Formula  Space group  System  Functional  Result
V2MoO8  C2/m  -  HSE06+SOC  undoped electrical conductivity over relaxation time at 600 K 0.0074 ×10¹⁸ per Ω m s; undoped electrical conductivity over relaxation time at 900 K 0.16 ×10¹⁸ per Ω m s
orthorhombic CaCr2LaO6  Pmn2_1  -  DFT (r2SCAN)  T_CW -117 K
FePd6Au2  C2/m  197Au Mössbauer spectrum  DFT (r2SCAN)  nuclear quadrupole splitting of Au -0.62 mm/s; EFG V_zz (Au) -5.82 ×10²¹ V/m²; EFG asymmetry parameter η at the Au site 0.16
rhombohedral Ir2Y4Zn  R-3m  -  DFT (r2SCAN)  EFG V_zz (Ir) 0.14 ×10²¹ V/m²; EFG asymmetry parameter η at the Ir site 0.00; magnitude of the Ir quadrupole coupling constant 2.84 MHz; highest nuclear quadrupole resonance frequency of iridium 1.42 MHz